1. BiScO4 (space group Cmmm): DFT (r2SCAN) one-dimensional r.m.s. amplitude of vibration of bismuth atoms at 298 K 0.060 angstrom, one-dimensional r.m.s. amplitude of vibration of scandium atoms at 298 K 0.068 angstrom, one-dimensional r.m.s. amplitude of vibration of oxygen atoms at 298 K 0.083 angstrom
2. CrTlP2O7 (space group P21/c): r²SCAN+U one-dimensional r.m.s. amplitude of vibration of thallium atoms at 298 K 0.132 angstrom, one-dimensional r.m.s. amplitude of vibration of chromium atoms at 298 K 0.064 angstrom, one-dimensional r.m.s. amplitude of vibration of phosphorus atoms at 298 K 0.068 angstrom, one-dimensional r.m.s. amplitude of vibration of oxygen atoms at 298 K 0.098 angstrom
3. WK2Br6 (space group I4/m): r²SCAN+U+rVV10 one-dimensional r.m.s. amplitude of vibration of potassium atoms at 298 K 0.202 angstrom, one-dimensional r.m.s. amplitude of vibration of tungsten atoms at 298 K 0.130 angstrom, one-dimensional r.m.s. amplitude of vibration of bromine atoms at 298 K 0.165 angstrom
4. Er2Cs3Br9 (space group R-3c): r²SCAN+rVV10 one-dimensional r.m.s. amplitude of vibration of cesium atoms at 298 K 0.181 angstrom, one-dimensional r.m.s. amplitude of vibration of erbium atoms at 298 K 0.134 angstrom, one-dimensional r.m.s. amplitude of vibration of bromine atoms at 298 K 0.168 angstrom
5. zircon-type lutetium phosphate (space group I41/amd): DFT (r2SCAN) one-dimensional r.m.s. amplitude of vibration of lutetium atoms at 298 K 0.059 angstrom, one-dimensional r.m.s. amplitude of vibration of phosphorus atoms at 298 K 0.057 angstrom, one-dimensional r.m.s. amplitude of vibration of oxygen atoms at 298 K 0.079 angstrom
6. BaGeSi3O9 (space group P-6c2): DFT (r2SCAN) one-dimensional r.m.s. amplitude of vibration of barium atoms at 298 K 0.100 angstrom, one-dimensional r.m.s. amplitude of vibration of germanium atoms at 298 K 0.061 angstrom, one-dimensional r.m.s. amplitude of vibration of silicon atoms at 298 K 0.061 angstrom, one-dimensional r.m.s. amplitude of vibration of oxygen atoms at 298 K 0.088 angstrom
7. SnHf3O8 (space group P2): DFT (r2SCAN) one-dimensional r.m.s. amplitude of vibration of hafnium atoms at 298 K 0.059 angstrom, one-dimensional r.m.s. amplitude of vibration of tin atoms at 298 K 0.056 angstrom, one-dimensional r.m.s. amplitude of vibration of oxygen atoms at 298 K 0.074 angstrom
8. Na2TiSi4O11·2H2O (space group P4212): DFT (r2SCAN) one-dimensional r.m.s. amplitude of vibration of sodium atoms at 298 K 0.130 angstrom, one-dimensional r.m.s. amplitude of vibration of titanium atoms at 298 K 0.082 angstrom, one-dimensional r.m.s. amplitude of vibration of hydrogen atoms at 298 K 0.207 angstrom, one-dimensional r.m.s. amplitude of vibration of silicon atoms at 298 K 0.088 angstrom, one-dimensional r.m.s. amplitude of vibration of oxygen atoms at 298 K 0.146 angstrom
9. Sc2V4O9 (space group P2/c): r²SCAN+U one-dimensional r.m.s. amplitude of vibration of scandium atoms at 298 K 0.064 angstrom, one-dimensional r.m.s. amplitude of vibration of vanadium atoms at 298 K 0.060 angstrom, one-dimensional r.m.s. amplitude of vibration of oxygen atoms at 298 K 0.071 angstrom
10. WIrO6 (space group P21/c): DFT (r2SCAN) one-dimensional r.m.s. amplitude of vibration of iridium atoms at 298 K 0.053 angstrom, one-dimensional r.m.s. amplitude of vibration of tungsten atoms at 298 K 0.062 angstrom, one-dimensional r.m.s. amplitude of vibration of oxygen atoms at 298 K 0.081 angstrom
11. VAlY3S7 (space group P63): DFT (r2SCAN) one-dimensional r.m.s. amplitude of vibration of yttrium atoms at 298 K 0.089 angstrom, one-dimensional r.m.s. amplitude of vibration of aluminum atoms at 298 K 0.086 angstrom, one-dimensional r.m.s. amplitude of vibration of vanadium atoms at 298 K 0.078 angstrom, one-dimensional r.m.s. amplitude of vibration of sulfur atoms at 298 K 0.086 angstrom
12. SrV2O(PO4)2 (space group Pnma): r²SCAN+U one-dimensional r.m.s. amplitude of vibration of strontium atoms at 298 K 0.098 angstrom, one-dimensional r.m.s. amplitude of vibration of vanadium atoms at 298 K 0.069 angstrom, one-dimensional r.m.s. amplitude of vibration of phosphorus atoms at 298 K 0.076 angstrom, one-dimensional r.m.s. amplitude of vibration of oxygen atoms at 298 K 0.103 angstrom